Computed values

- monoclinic tin fluoride (Sn$_5$F$_{12}$) in P2$_1$/c: r2SCAN meta-GGA elastic shear modulus 10.6 GPa, Young's modulus of elasticity 24.5 GPa, Poisson's ratio ν 0.16, ρ 4.81 g/cm3, bulk modulus 10.5 GPa, universal anisotropic index 1.6
- tetragonal intermetallic Ta$_2$NbPd in P4/mmm: r2SCAN meta-GGA elastic shear modulus 58.8 GPa, Young's modulus of elasticity 161 GPa, Poisson's ratio ν 0.37, ρ 13.5 g/cm3, bulk modulus 203 GPa, universal anisotropic index 0.27
- monoclinic ordered Mg$_{1.5}$Zn$_{1.5}$As$_2$ in Cm: r2SCAN meta-GGA elastic shear modulus 29.9 GPa, Young's modulus of elasticity 76.3 GPa, Poisson's ratio ν 0.28, ρ 4.33 g/cm3, bulk modulus 56.6 GPa, universal anisotropic index 0.62
- orthorhombic intermetallic Y$_4$NiRh$_3$ in Pmmm: r2SCAN meta-GGA elastic shear modulus 36.0 GPa, Young's modulus of elasticity 97.1 GPa, Poisson's ratio ν 0.35, ρ 7.60 g/cm3, bulk modulus 108 GPa, universal anisotropic index 0.01
- CaPdAsO6 in P312: r2SCAN meta-GGA elastic shear modulus 52.6 GPa, Young's modulus of elasticity 138 GPa, Poisson's ratio ν 0.31, ρ 4.83 g/cm3, bulk modulus 108 GPa, universal anisotropic index 0.86
- orthorhombic Cr$_2$TeSe$_2$ in Immm: r2SCAN meta-GGA elastic shear modulus 32.4 GPa, Young's modulus of elasticity 82.1 GPa, Poisson's ratio ν 0.27, ρ 5.59 g/cm3, bulk modulus 57.6 GPa, universal anisotropic index 0.80
- hexagonal intermetallic InBi in P6$_3$mc: r²SCAN+rVV10 elastic shear modulus 16.1 GPa, Young's modulus of elasticity 42.4 GPa, Poisson's ratio ν 0.32, ρ 7.11 g/cm3, bulk modulus 38.3 GPa, universal anisotropic index 0.32
- rhombohedral scandium tantalum carbide (ScTa$_4$C$_5$) in R$\bar{3}$m: r2SCAN meta-GGA elastic shear modulus 217 GPa, Young's modulus of elasticity 523 GPa, Poisson's ratio ν 0.21, ρ 12.1 g/cm3, bulk modulus 298 GPa, universal anisotropic index 0.10
- rhombohedral magnesium tin oxide (MgSnO$_3$) in R3c: r2SCAN meta-GGA elastic shear modulus 98.9 GPa, Young's modulus of elasticity 250 GPa, Poisson's ratio ν 0.26, ρ 5.70 g/cm3, bulk modulus 175 GPa, universal anisotropic index 0.01
- orthorhombic intermetallic LaYCo$_2$ in Amm2: r2SCAN meta-GGA elastic shear modulus 20.1 GPa, Young's modulus of elasticity 52.6 GPa, Poisson's ratio ν 0.31, ρ 6.25 g/cm3, bulk modulus 40.2 GPa, universal anisotropic index 2.0
- Li2NiO2 in Immm: r²SCAN+U elastic shear modulus 57.2 GPa, Young's modulus of elasticity 146 GPa, Poisson's ratio ν 0.28, ρ 3.76 g/cm3, bulk modulus 104 GPa, universal anisotropic index 2.1
- monoclinic C$_8$H$_{10}$Cl$_2$MnN$_4$O$_2$ in C2/c: r²SCAN+rVV10 elastic shear modulus 5.4 GPa, Young's modulus of elasticity 14.7 GPa, Poisson's ratio ν 0.36, ρ 1.86 g/cm3, bulk modulus 17.1 GPa, universal anisotropic index 1.2
- trigonal Ca$_9$Ge$_3$N$_2$ in P$\bar{3}$m1: r2SCAN meta-GGA elastic shear modulus 30.8 GPa, Young's modulus of elasticity 75.6 GPa, Poisson's ratio ν 0.23, ρ 3.02 g/cm3, bulk modulus 46.2 GPa, universal anisotropic index 0.55
- rhombohedral intermetallic LaY in R$\bar{3}$m: r2SCAN meta-GGA elastic shear modulus 20.9 GPa, Young's modulus of elasticity 51.3 GPa, Poisson's ratio ν 0.23, ρ 5.43 g/cm3, bulk modulus 31.4 GPa, universal anisotropic index 1.5
- tetragonal intermetallic V$_2$Fe$_3$Zn in P4/mmm: r2SCAN meta-GGA elastic shear modulus 84.3 GPa, Young's modulus of elasticity 208 GPa, Poisson's ratio ν 0.23, ρ 7.44 g/cm3, bulk modulus 130 GPa, universal anisotropic index 0.31
- L21 Cu$_2$TiIn: r2SCAN meta-GGA elastic shear modulus 53.0 GPa, Young's modulus of elasticity 141 GPa, Poisson's ratio ν 0.33, ρ 8.08 g/cm3, bulk modulus 135 GPa, universal anisotropic index 2.5